dhcp cobalt(10-10) surface, film thickness 6.5 Å
functional: DFT (r2SCAN)
remark: doubtful: it includes the strain energy of another functional's geometry
specific surface energy: 2.4 J/m^2
expt.: Co (phase not stated): mean surface energy 2.282 J/m² (high temperature, printed temperature unit doubtful)

Ta2AsP (space group P-6m2), (11-20) surface, 6.6 Å film
functional: DFT (r2SCAN)
specific surface energy: 2.3 J/m^2

L10 NiCu(110) surface, film thickness 13.8 Å
functional: DFT (LDA)
specific surface energy: 2.5 J/m^2

ordered GeSe0.5Te0.5(010) surface (space group No. 8), film thickness 6.1 Å
functional: DFT-PBEsol
specific surface energy: 0.5 J/m^2

HgSnN2 (space group P3m1), (11-20) surface, 3.5 Å film
functional: PET-OMat-S (machine-learned potential)
specific surface energy: 0.5 J/m^2

D019 MoCo3(0001) surface (space group No. 194), film thickness 4.1 Å
functional: DFT (r2SCAN)
remark: doubtful: it includes the strain energy of another functional's geometry
specific surface energy: 2.6 J/m^2

ordered Hg0.5Zn0.5Te(11-20) surface (space group No. 156), film thickness 9.0 Å
functional: DFT-PBE
specific surface energy: 0.1 J/m^2

TiO2 (titanium dioxide) (space group No. 62), (001) facet, film thickness 9.0 Å
functional: Buckingham (force field)
specific surface energy: 0.7 J/m^2
expt.: TiO2 (rutile, P42/mnm): mean surface energy 2.2 J/m² (anhydrous surface)

PbSnSeTe(11-20) surface (space group No. 160), film thickness 8.8 Å
functional: DFT-PBEsol
specific surface energy: 0.3 J/m^2

WCoAl(0001) surface (space group No. 151), film thickness 8.5 Å
functional: PET-MAD-S 1.6 (machine-learned potential)
specific surface energy: 2.0 J/m^2

BiS2 (bismuth disulfide) (space group No. 12), (001) facet, film thickness 22.0 Å
functional: PET-OMat-S (machine-learned potential)
specific surface energy: 0.1 J/m^2

HfO2 (hafnium oxide) (space group No. 137), (100) facet, film thickness 7.2 Å
functional: rev-vdW-DF2
remark: doubtful: it includes the strain energy of another functional's geometry
specific surface energy: 1.4 J/m^2

Ta2O5 (space group Pmmn), (010) surface, 13.1 Å film
functional: DFT (LDA)
remark: doubtful: it includes the strain energy of another functional's geometry
specific surface energy: 1.1 J/m^2

PtAl (space group P4/mmm), (110) surface, 11.4 Å film
functional: EAM (force field)
specific surface energy: 1.4 J/m^2

orthorhombic chromium monoboride(001) surface, film thickness 15.9 Å
functional: DFT-PBEsol
specific surface energy: 4.3 J/m^2

demicheleite-(I) (bismuth sulfoiodide), (010) facet, film thickness 6.2 Å
functional: LAK
remark: doubtful: it includes the strain energy of another functional's geometry
specific surface energy: 0.4 J/m^2

ordered CdSe0.8Te0.2(100) surface (space group No. 119), film thickness 4.5 Å
functional: DFT-PBE
specific surface energy: 0.2 J/m^2

Mg2ZnO3(001) surface (space group No. 71), film thickness 4.5 Å
functional: SevenNet-0 (machine-learned potential)
specific surface energy: 2.2 J/m^2

chalcopyrite-type zinc tin antimonide(110) surface, film thickness 4.4 Å
functional: PET-OMat-S (machine-learned potential)
specific surface energy: 0.4 J/m^2

B1 silver chloride(001) surface, film thickness 14.0 Å
functional: DFT (r2SCAN)
remark: doubtful: it includes the strain energy of another functional's geometry
specific surface energy: 0.2 J/m^2

CoPtNi(110) surface (space group No. 107), film thickness 9.3 Å
functional: PET-OMat-S (machine-learned potential)
specific surface energy: 2.2 J/m^2

FeNiB2(010) surface (space group No. 26), film thickness 11.8 Å
functional: MACE-MPA-0 (machine-learned potential)
specific surface energy: 2.3 J/m^2

HfTi2N3(110) surface (space group No. 139), film thickness 8.7 Å
functional: AM05
remark: doubtful: it includes the strain energy of another functional's geometry
specific surface energy: 1.6 J/m^2

hexagonal tantalum disilicide(0001) surface, film thickness 6.6 Å
functional: PW91
remark: doubtful: it includes the strain energy of another functional's geometry
specific surface energy: 2.3 J/m^2

WGeSi(110) surface (space group No. 107), film thickness 11.5 Å
functional: PET-OMat-S (machine-learned potential)
specific surface energy: 1.7 J/m^2

HfCoNiSi2(100) surface (space group No. 119), film thickness 3.7 Å
functional: DFT-PBEsol
specific surface energy: 2.4 J/m^2

cubic lithium sulfide(110) surface, film thickness 6.1 Å
functional: DFT-PBEsol
specific surface energy: 0.6 J/m^2

CdSnTe2(11-20) surface (space group No. 166), film thickness 6.7 Å
functional: PET-OMAD-S (machine-learned potential)
specific surface energy: 0.5 J/m^2

chalcopyrite cadmium germanium phosphide(110) surface, film thickness 6.1 Å
functional: SevenNet-l3i5 (machine-learned potential)
specific surface energy: 0.6 J/m^2

ordered Sn0.5Ge0.5O2(110) surface (space group No. 109), film thickness 4.7 Å
functional: rigid-ion Morse (force field)
specific surface energy: 2.0 J/m^2

CuPt-ordered InGaP2 (space group R3m), (11-20) surface, 6.1 Å film
functional: DFT-PBEsol
remark: doubtful: it includes the strain energy of another functional's geometry
specific surface energy: 0.8 J/m^2

LaCN2Cl (space group P21/m), (010) surface, 4.0 Å film
functional: DFT-PBEsol
specific surface energy: 0.5 J/m^2